DFT results

trigonal NbGe2 in P3212, No. 153, Mn atom occupying a Nb lattice site (MnNb), 1 in 9; PBEsol; a-axis length: 4.915 Å; c lattice constant: 6.745 Å; average of the 10 shortest interatomic distances from the doping site: 2.746 Å; change in cell volume per atom: -1.115 %
hexagonal Zr3O in P6322, No. 182, Mo atom occupying a Zr lattice site (MoZr), 1 in 18; r2SCAN; a-axis length: 5.626 Å; c lattice constant: 5.170 Å; average of the 2 shortest interatomic distances from the doping site: 2.201 Å; change in cell volume per atom: -1.737 %
Mg4Pd5Au in P4/mmm; r2SCAN; a-axis length: 3.222 Å; c lattice constant: 15.22 Å; density: 8.682 g/cm^3; mean NN distance: 2.717 Å; min. internuclear distance: 2.679 Å
orthorhombic MoIr2Al8 in Immm, No. 71; r2SCAN; a-axis length: 4.060 Å; b: 7.442 Å; c lattice constant: 10.96 Å
YAu5 in F-43m, Ni substituting for Au (6-fold site), 20% Ni; r2SCAN; a-axis length: 7.563 Å; average of the 6 shortest interatomic distances from the doping site: 2.618 Å; change in cell volume per atom: -7.607 %
trigonal HfTaSnS6 in P3m1, No. 156, F atom occupying a S lattice site (FS) (site 3 of 6), 1 in 24; r²SCAN+D3(BJ); a-axis length: 3.544 Å; c lattice constant: 17.67 Å; average of the 3 shortest interatomic distances from the doping site: 2.331 Å; change in cell volume per atom: -0.747 %
hexagonal PdTe, Si atom occupying a Pd lattice site (SiPd), 1 in 16; r2SCAN; a-axis length: 4.201 Å; c lattice constant: 5.724 Å; average of the 8 shortest interatomic distances from the doping site: 2.843 Å; change in cell volume per atom: 0.632 %
tetragonal CdZn2SSe2 in I-4m2, No. 119; HSE06; a-axis length: 4.053 Å; c lattice constant: 17.40 Å; density: 5.034 g/cm^3; mean NN distance: 2.456 Å; min. internuclear distance: 2.392 Å
orthorhombic ordered GaAs0.5Sb0.5 in Pmn21, No. 31; HSE06; a-axis length: 4.182 Å; b: 16.72 Å; c lattice constant: 5.905 Å; density: 5.406 g/cm^3; mean NN distance: 2.511 Å; min. internuclear distance: 2.461 Å
monoclinic HgCN2 in C2/m, No. 12; HSE06; a-axis length: 6.383 Å; b: 3.683 Å; c lattice constant: 5.282 Å; density: 7.030 g/cm^3; mean NN distance: 1.530 Å; average distance between Hg and its 6 nearest neighbours: 2.437 Å
tetragonal Fe2RhNi9 in P4/mmm, No. 123; PBEsol; a-axis length: 3.514 Å; c lattice constant: 10.56 Å
rhombohedral In3GaAl3N7 in R3m, No. 160; r2SCAN; a-axis length: 3.284 Å; c lattice constant: 57.12 Å
orthorhombic ZrGa2 in Cmmm, No. 65, Hf atom occupying a Zr lattice site (HfZr), 12.5% Hf; r2SCAN; a-axis length: 3.981 Å; b: 12.89 Å; c lattice constant: 4.124 Å; average of the 12 shortest interatomic distances from the doping site: 2.935 Å; change in cell volume per atom: -0.397 %
monoclinic La2TaNbO8 in C2, No. 5, N atom occupying an O lattice site (NO) (site 1 of 4), 1 in 16; PBEsol; a-axis length: 7.190 Å; b: 11.41 Å; c lattice constant: 5.109 Å; ⟨dNN⟩ at the dopant site: 1.984 Å; change in cell volume per atom: 0.448 %
cubic Ni7Ge in Fm-3m, No. 225, Si atom occupying a Ge lattice site (SiGe), 1 in 4; r2SCAN; a-axis length: 7.004 Å; average of the 12 shortest interatomic distances from the doping site: 2.448 Å; change in cell volume per atom: -0.774 %
tetragonal Ti2Si in I4/mcm, No. 140; r2SCAN; a-axis length: 6.138 Å; c lattice constant: 4.920 Å; density: 4.436 g/cm^3; mean NN distance: 2.574 Å; average distance between Ti and its 15 nearest neighbours: 2.980 Å
Cs2PoI6 in Fm-3m, Ta substituting for Po, 1 in 4; r2SCAN; a-axis length: 11.94 Å; average of the 6 shortest interatomic distances from the doping site: 2.804 Å; change in cell volume per atom: -1.611 %
trigonal ordered InP0.375As0.625 in P3m1, No. 156; r2SCAN; a-axis length: 4.257 Å; c lattice constant: 27.98 Å
monoclinic Mo5Si3 in C2/c, No. 15; r2SCAN; a-axis length: 10.81 Å; b: 9.639 Å; c lattice constant: 4.896 Å
orthorhombic BaSi in Pnma, No. 62; r2SCAN; a-axis length: 9.405 Å; b: 4.135 Å; c lattice constant: 6.437 Å
Cr in Im-3m; r2SCAN; a-axis length: 2.829 Å [expt.: a = 2.885 Å (annealed, X-ray diffraction)]
Fe3Pt4Ni in Pmma, Cu substituting for Fe (site 2 of 3), 1 in 12; r2SCAN (remark: doubtful: the cells may differ in a second way, such as a distortion that only some of them made, so their differences needn't come from the stated change); a-axis length: 8.726 Å; b: 5.493 Å; c lattice constant: 4.580 Å; average of the 12 shortest interatomic distances from the doping site: 2.690 Å; change in cell volume per atom: 0.066 %
delafossite CuGaO2 in R-3m, Na substituting for Ga, 14.3% Na; r2SCAN; a-axis length: 3.005 Å; c lattice constant: 17.05 Å; average of the 6 shortest interatomic distances from the doping site: 2.217 Å; change in cell volume per atom: 2.061 %
rhombohedral CsMgH3 in R-3m, No. 166, O atom occupying a H lattice site (OH) (site 1 of 2), 3.7% O; r2SCAN; a-axis length: 6.238 Å; c lattice constant: 22.19 Å; average of the 2 shortest interatomic distances from the doping site: 1.961 Å; change in cell volume per atom: 0.215 %
Ge7Si in P21/m, Sb substituting for Si, 1 in 4; r2SCAN; a-axis length: 9.523 Å; b: 4.047 Å; c lattice constant: 9.552 Å; average of the 4 shortest interatomic distances from the doping site: 2.634 Å; change in cell volume per atom: 2.532 %
monoclinic Mg6W3O14N in Cm, No. 8, close pair; HSE06; a-axis length: 10.13 Å; b: 11.37 Å; c lattice constant: 10.05 Å; minimum distance between the two nitrogen atoms: 1.427 Å
orthorhombic Sr2CuNi3Sb4 in C222, No. 21, Ag atom occupying a Ni lattice site (AgNi) (5-fold site), 1 in 9; PBEsol; a-axis length: 6.351 Å; b: 6.368 Å; c lattice constant: 10.32 Å; average of the 5 shortest interatomic distances from the doping site: 2.785 Å; change in cell volume per atom: 2.217 %
Sn3O4 in P21/c, Br substituting for O (site 1 of 2), 1 in 16; r²SCAN+D3(BJ); a-axis length: 8.138 Å; b: 4.989 Å; c lattice constant: 5.894 Å; average of the 3 shortest interatomic distances from the doping site: 2.703 Å; change in cell volume per atom: 4.715 %
trigonal Hf3Ti2Se9Te in P3m1, No. 156, Ta atom occupying a Hf lattice site (TaHf) (site 1 of 3), 1 in 9; r²SCAN+D3(BJ); a-axis length: 3.675 Å; c lattice constant: 31.02 Å; average of the 6 shortest interatomic distances from the doping site: 2.609 Å; change in cell volume per atom: -1.191 %
orthorhombic CuSiO3 in Pmma, No. 51, Li atom occupying a Si lattice site (LiSi), 12.5% Li; r²SCAN+D3(BJ) (remark: not the ground state); a-axis length: 8.261 Å; b: 2.831 Å; c lattice constant: 4.619 Å; average of the 4 shortest interatomic distances from the doping site: 1.899 Å; change in cell volume per atom: -3.915 %
monoclinic PbCd3Se2Te2 in Cm, No. 8, Cl atom occupying a Se lattice site (ClSe) (4-fold site), 1 in 8; r2SCAN; a-axis length: 16.16 Å; b: 4.516 Å; c lattice constant: 7.742 Å; average of the 4 shortest interatomic distances from the doping site: 2.858 Å; change in cell volume per atom: 0.524 %
SrAg2Te2 in I4/mmm; r2SCAN; a-axis length: 4.278 Å; c lattice constant: 15.23 Å